With LC-ωPBE-D3(BJ)/SMD//B3LYP-D4, we obtain for Si–Si oxidation by HO$_{2}$⁻(aq) in silicon modeled as the Si(OH)$_{3}$-SiH$_{2}$OH cluster (3 additional explicit water molecules, 1 M etchant, stepwise oxidation) (remark: this method missed its lab check) a Gibbs free energy of the reactant complex relative to the separated reactants at 25 °C of -10.3 kJ mol⁻¹, a G(INT1) − G(separated reactants) at 25 °C with the bond intact of -3.0 kJ mol⁻¹, a Gibbs energy of the second transition state relative to the separated reactants (Si-O forms and Si-O breaks, 25 °C) of 14.8 kJ/mol, a ΔG of the second intermediate vs. separated reactants (adduct, 25 °C) of 4.3 kJ mol⁻¹, a Gibbs energy of the third transition state relative to the separated reactants (Si-O forms, Si-Si breaks, O-O breaks and H transfer, 25 °C) of 37.0 kJ/mol and a ΔG$_{PC}$ relative to isolated reactants (T = 25 °C) of -588.1 kJ mol⁻¹. With ωB97M-V/SMD//B3LYP-D4, we obtain for the aqueous cleavage of the Si-H bond of Si(SiH3)(CH3)(OH)-H (a cluster model of silicon with carbon) by HF2⁻ (3 further explicit waters, etchant at 1 mol/L, associative path) (remark: this method missed its lab check) a Gibbs free energy of the reactant complex relative to the separated reactants at 25 °C of 20.7 kJ mol⁻¹, a Gibbs energy change at 25 °C on going from the separated reactants to transition state 1 (Si-F formation accompanied by 2 H transfers) of 58.7 kJ mol⁻¹, a ΔG of the adduct intermediate with respect to the separate reactants at 25 °C of 42.7 kJ mol⁻¹, a ΔG(TS2, Si–H cleavage + H transfer) vs. separated reactants at 25 °C of 60.1 kJ mol⁻¹ and a ΔG$_{PC}$ relative to isolated reactants (T = 25 °C) of -74.4 kJ mol⁻¹. With PBE0-D3(BJ)/SMD//B3LYP-D4, we obtain for the aqueous cleavage of the Si-O bond of Si(CH3)-O at a corner of the cage Si4O6, whose other corners bear H (a cluster model of a low-k organosilicate) by water (helped by H3PO4) (adduct-free direct pathway, 1 M etchant, 3 added explicit waters) (remark: this method missed its lab check) a Gibbs free energy of the reactant complex relative to the separated reactants at 25 °C of 18.0 kJ mol⁻¹, a ΔG‡ relative to separated reactants (Si-O forming, Si-O breaking, 4 H transfers, 25 °C) of 73.2 kJ mol⁻¹ and a ΔG$_{PC}$ relative to isolated reactants (T = 25 °C) of -45.6 kJ mol⁻¹. With LC-ωPBE-D3(BJ)/SMD//B3LYP-D4, we obtain for the aqueous cleavage of the Si-C bond of Si(OH)3-C≡CH (a cluster model of a low-k film, as made or after a plasma) by F⁻ (plus 3 explicit H2O, etchant conc. 1 M, proceeding associatively) (remark: this method missed its lab check) a Gibbs free energy of the reactant complex relative to the separated reactants at 25 °C of 12.6 kJ mol⁻¹, a ΔG of TS1 for Si-F bond formation at 25 °C with respect to the separate reactants of 38.9 kJ mol⁻¹, a free energy of intermediate 1 (adduct) at 25 °C with respect to the separated reactants of 20.0 kJ mol⁻¹, a Gibbs energy of the second transition state relative to the separated reactants (Si-C breaks, 25 °C) of 64.2 kJ/mol, a ΔG(IM2) relative to isolated reactants (bond cleaved, new group on central atom, T = 25 °C) of 36.9 kJ mol⁻¹ and a ΔG‡ of TS3 (step with 2 H transfers) with respect to the separated reactants at 25 °C of 45.5 kJ mol⁻¹. Calculations on the aqueous cleavage of the B-O bond of B(OH)2-OPO(OH)2 (a cluster model of borophosphosilicate glass) by acid hydrolysis with H3O⁺ (plus 3 explicit H2O, etchant conc. 1 M, proceeding associatively) with LC-ωPBE-D3(BJ)/SMD//B3LYP-D4 (remark: this method missed its lab check; probably too high, as the hydronium must stay beside the bond) yield a Gibbs free energy of the reactant complex relative to the separated reactants at 25 °C of 12.9 kJ mol⁻¹, a ΔG of TS1 for B-O bond formation at 25 °C with respect to the separate reactants of 45.2 kJ mol⁻¹, a free energy of intermediate 1 (adduct) at 25 °C with respect to the separated reactants of 28.2 kJ mol⁻¹, a ΔG of the second intermediate vs. separated reactants (adduct, 25 °C) of 35.3 kJ mol⁻¹, a Gibbs energy ΔG of the B–O bond-breaking transition state TS3 at 25 °C referenced to infinitely separated reactants of 45.8 kJ mol⁻¹ and a ΔG$_{PC}$ relative to isolated reactants (T = 25 °C) of 5.1 kJ mol⁻¹. Calculations on the aqueous cleavage of the Y-O bond of Y(OH)2(H2O)-OSi(OH)3 (a cluster model of a silicate of Y) by acid hydrolysis with H3O⁺ (3 extra explicit H2O, [etchant] = 1 M, hydrolysis pathway) with PBE0-D3(BJ)/SMD//B3LYP-D4 (remark: this method missed its lab check; includes the metal's uptake of water; the metal may hold too few waters; forms with a further bridge, which can be much lower, were left out) yield a Gibbs free energy of the reactant complex relative to the separated reactants at 25 °C of -78.7 kJ mol⁻¹, a Gibbs energy of activation Δ‡G from separated reactants (yttrium–oxygen bond cleavage, T = 25 °C) of -44.3 kJ mol⁻¹ and a ΔG$_{PC}$ relative to isolated reactants (T = 25 °C) of -58.9 kJ mol⁻¹. With r2SCAN-D4/SMD//B3LYP-D4, we obtain for the Si–Si bond-breaking reaction of H$_{2}$F$_{3}$⁻ with SiH$_{3}$-SiH$_{3}$, a cluster model for silicon, in water (plus 3 explicit H2O, etchant conc. 1 M, proceeding associatively) (remark: this method missed its lab check) a Gibbs free energy of the reactant complex relative to the separated reactants at 25 °C of 27.4 kJ mol⁻¹, a Gibbs energy change at 25 °C on going from the separated reactants to transition state 1 (Si-F formation accompanied by 2 H transfers) of 75.6 kJ mol⁻¹, a ΔG of the adduct intermediate with respect to the separate reactants at 25 °C of 59.6 kJ mol⁻¹, a second transition-state free energy at 25 °C for silicon–silicon bond cleavage with 2 hydrogen transfers, referenced to infinitely separated reactants of 86.3 kJ mol⁻¹ and a ΔG$_{PC}$ relative to isolated reactants (T = 25 °C) of -59.1 kJ mol⁻¹. With PBE0-D3(BJ)/SMD//B3LYP-D4, we obtain for OH⁻ attack on Zn(OH)(H$_{2}$O)$_{2}$–OSn(OH)$_{3}$ with Zn–O bond rupture in water (molecular model of indium, gallium, zinc or tin oxides such as IGZO or ITO) (3 extra explicit H2O, [etchant] = 1 M, hydrolysis pathway) (remark: this method missed its lab check; includes the metal's uptake of water; the metal may hold too few waters; forms with a further bridge, which can be much lower, were left out) a Gibbs free energy of the reactant complex relative to the separated reactants at 25 °C of -113.3 kJ mol⁻¹, a Gibbs energy of activation Δ‡G from separated reactants (zinc–oxygen bond cleavage, T = 25 °C) of -56.2 kJ mol⁻¹ and a ΔG$_{PC}$ relative to isolated reactants (T = 25 °C) of -73.9 kJ mol⁻¹. With r2SCAN-D4/SMD//B3LYP-D4, we obtain for H$_{3}$PO$_{4}$-induced Ti–O bond scission in Ti(OH)$_{3}$-OSi(OH)$_{3}$ (a cluster representing titanium silicate) in water (3 additional explicit waters, etchant concentration 1 mol/L, via initial coordination of the entering group to the metal) (remark: this method missed its lab check; includes the metal's uptake of water; the metal may hold too few waters; forms with a further bridge, which can be much lower, were left out) a Gibbs free energy of the reactant complex relative to the separated reactants at 25 °C of -14.2 kJ mol⁻¹, a ΔG of TS1 for Ti-O bond formation at 25 °C with respect to the separate reactants of -10.6 kJ mol⁻¹, a free energy of intermediate 1 (bond not yet cleaved, new ligand other than water bound to the metal) at 25 °C with respect to the separated reactants of -32.7 kJ mol⁻¹, a ΔG of TS2 vs. separated reactants (H transfer, 25 °C) of -0.2 kJ mol⁻¹, a second-intermediate free energy referenced to the free reactants (bond not yet broken, entering group other than water bonded to the metal, 25 °C) of -5.9 kJ mol⁻¹ and a Gibbs energy ΔG of the Ti–O bond-breaking transition state TS3 at 25 °C referenced to infinitely separated reactants of 1.7 kJ mol⁻¹. Calculations on the aqueous cleavage of the Si-Si bond of SiF-Si across the dimer of a nine-atom cage cut from Si(100) and capped with H (a cluster model of silicon) by HF (plus 3 explicit H2O, etchant conc. 1 M, proceeding associatively) with ωB97M-V/C-PCM//B3LYP-D4 (remark: this method missed its lab check) yield a Gibbs free energy of the reactant complex relative to the separated reactants at 25 °C of 36.8 kJ mol⁻¹, a free energy of TS1 (Si–F formation with H transfer) relative to the isolated reactants at 25 °C of 62.0 kJ mol⁻¹, a free energy of intermediate 1 (adduct) at 25 °C with respect to the separated reactants of 59.2 kJ mol⁻¹, a Gibbs energy change from the separated reactants to transition state 2 (Si–Si bond scission) at 25 °C of 84.1 kJ mol⁻¹, a ΔG(IM2) relative to isolated reactants (bond cleaved, new group on central atom, T = 25 °C) of 73.1 kJ mol⁻¹ and a ΔG$_{PC}$ relative to isolated reactants (T = 25 °C) of -79.1 kJ mol⁻¹. Calculations on the aqueous SiH$_{3}$-F + OH⁻ reaction (Si-F bond broken) (plus 3 explicit H2O, etchant conc. 1 M, proceeding associatively) with PBE0-D3(BJ)/SMD//B3LYP-D4 (remark: this method missed its lab check) yield a Gibbs free energy of the reactant complex relative to the separated reactants at 25 °C of 31.4 kJ mol⁻¹, a ΔG of the adduct intermediate with respect to the separate reactants at 25 °C of -19.3 kJ mol⁻¹, a Gibbs free energy change ΔG on going from the separated reactants to the second TS (Si–F scission) at 25 °C of -5.4 kJ mol⁻¹ and a ΔG$_{PC}$ relative to isolated reactants (T = 25 °C) of -33.2 kJ mol⁻¹. With r2SCAN-D4/SMD//B3LYP-D4, we obtain for the Si–O bond-breaking reaction of water with Si(OH)$_{2}$F-OSiH$_{3}$ (a cluster mimicking SiO$_{2}$) promoted by F⁻(aq) (plus 3 explicit H2O, etchant conc. 1 M, proceeding associatively) (remark: this method missed its lab check) a Gibbs free energy of the reactant complex relative to the separated reactants at 25 °C of -8.4 kJ mol⁻¹, a ΔG of TS1 for Si-O bond formation at 25 °C with respect to the separate reactants of 25.8 kJ mol⁻¹, a free energy of intermediate 1 (adduct) at 25 °C with respect to the separated reactants of 22.4 kJ mol⁻¹, a ΔG of the second intermediate vs. separated reactants (adduct, 25 °C) of 30.4 kJ mol⁻¹, a TS3 free energy vs. free reactants (H transfer with Si-O bond rupture, 25 °C) of 34.2 kJ mol⁻¹ and a ΔG$_{PC}$ relative to isolated reactants (T = 25 °C) of 1.7 kJ mol⁻¹. With PBE0-D3(BJ)/SMD//B3LYP-D4, we obtain for the aqueous cleavage of the Ga-As bond of Ga(OH)2(H2O)-AsH2 (a cluster model of GaAs) by water (helped by NH3) (3 further explicit waters, etchant at 1 mol/L, hydrolysis) (remark: this method missed its lab check; includes the metal's uptake of water; the metal may hold too few waters) a Gibbs free energy of the reactant complex relative to the separated reactants at 25 °C of -27.1 kJ mol⁻¹, a Gibbs energy at 25 °C of the hydrogen-transfer transition state TS1 with respect to the infinitely separated reactants of 54.0 kJ mol⁻¹ and a ΔG$_{PC}$ relative to isolated reactants (T = 25 °C) of -12.8 kJ mol⁻¹. With ωB97M-V/SMD//B3LYP-D4, we obtain for the cleavage of the Si–O bond by H$_{3}$PO$_{4}$ in water for the Si(OSiH$_{3}$)(OH)$_{2}$-OSiH$_{3}$ cluster model of SiO$_{2}$ (plus 3 explicit H2O, etchant conc. 1 M, proceeding associatively) (remark: this method missed its lab check) a Gibbs free energy of the reactant complex relative to the separated reactants at 25 °C of 21.8 kJ mol⁻¹, a free energy of intermediate 1 (adduct) at 25 °C with respect to the separated reactants of 54.0 kJ mol⁻¹, a ΔG of TS2 vs. separated reactants (H transfer, 25 °C) of 69.4 kJ mol⁻¹, a ΔG of the second intermediate vs. separated reactants (adduct, 25 °C) of 66.8 kJ mol⁻¹ and a ΔG$_{PC}$ relative to isolated reactants (T = 25 °C) of 27.0 kJ mol⁻¹. With ωB97M-V/C-PCM//B3LYP-D4, we obtain for the aqueous cleavage of the Ge-Si bond of Ge(OSiH3)3-SiH3 (a cluster model of SiGe under its native oxide) by OH⁻ (3 further explicit waters, etchant at 1 mol/L, associative path) (remark: this method missed its lab check) a Gibbs free energy of the reactant complex relative to the separated reactants at 25 °C of 44.7 kJ mol⁻¹, a free energy of intermediate 1 (adduct) at 25 °C with respect to the separated reactants of -16.5 kJ mol⁻¹, a Gibbs free energy change ΔG on going from the separated reactants to the second TS (Ge–Si scission) at 25 °C of 84.0 kJ mol⁻¹, a ΔG(IM2) relative to isolated reactants (bond cleaved, new group on central atom, T = 25 °C) of 84.2 kJ mol⁻¹, a ΔG‡ for H transfer via TS3 measured from the separated reactants at 25 °C of 85.1 kJ mol⁻¹ and a ΔG$_{PC}$ relative to isolated reactants (T = 25 °C) of -60.2 kJ mol⁻¹. Calculations on the aqueous etch step in which water breaks the Si-O bond of SiF$_{3}$-OGe(OH)$_{3}$ (cluster model for SiGe oxide) (microsolvated by 3 additional waters, in pure water, associative channel) with r2SCAN-D4/SMD//B3LYP-D4 (remark: this method missed its lab check) yield a Gibbs free energy of the reactant complex relative to the separated reactants at 25 °C of 2.5 kJ mol⁻¹, a ΔG of TS1 for Si-O bond formation at 25 °C with respect to the separate reactants of 16.3 kJ mol⁻¹, a free energy of intermediate 1 (adduct) at 25 °C with respect to the separated reactants of 4.3 kJ mol⁻¹, a ΔG of TS2 vs. separated reactants (H transfer, 25 °C) of 5.3 kJ mol⁻¹, a ΔG of the second intermediate vs. separated reactants (adduct, 25 °C) of -6.6 kJ mol⁻¹ and a ΔG‡ for H transfer via TS3 measured from the separated reactants at 25 °C of 6.9 kJ mol⁻¹.